DFT results

| Compound | Space group | System | Functional | Remark | Result |
|---|---|---|---|---|---|
| cubic TiNbMoCu | F-43m | (001)-plane biaxial strain: -0.5% | HSEsol | - | volume 15.0 Å³ per atom |
| tetragonal Ba2IrO4 | I4/mmm | applied [100]–[001] shear of +3.6% | r²SCAN | without LO-TO splitting | top optical phonon 551 cm⁻¹ |
| trigonal RbLiZnTe2 | P3m1 | - | CAM-B3LYP | - | calculated smallest direct gap 4.069 eV |
| AgCd2AlTe4 | I-42m | at 3 GPa | HSE | - | calculated smallest direct gap 1.990 eV |
| monoclinic Na2HfBr6 | C2/m | - | LDA | - | mean electron mass 1.43 electron masses |
| tetragonal Mo2IrSi3 | P4/mmm | - | MS2 | doubtful: it includes the strain energy of another functional's geometry | energy of formation -0.14 eV per atom |
| rhombohedral Sn3NO4F3 | R3 | at 5 GPa | vdW-DF3-opt2 | - | volume 14.4 Å³ per atom |
| monoclinic ZrSn2Se6 | C2/m | - | HSE06+D3(BJ) | doubtful: it includes the strain energy of another functional's geometry | energy of formation -0.76 eV per atom |
| cubic Li2AgSn | F-43m | - | GGA-PBEsol | - | density of states within about 0.2 eV of the Fermi level 0.259 states/eV per atom; mean Fermi velocity 10.35 10⁵ m/s; Drude plasma energy (mean over directions) 6.584 eV; resistivity times mean free path, ρλ (mean over directions) 11.94 10⁻¹⁶ Ω m² |
| trigonal TiWSSe3 | P3m1 | - | BEEF-vdW | - | calculated band gap 0.00 eV |
| Mo2CuAl9 | P312 | - | MS-PBEl | - | volume 15.1 Å³ per atom |
| hexagonal NaLuO2 | P63/mmc | - | PET-OMAD-S (machine-learned potential) | - | volume 12.9 Å³ per atom |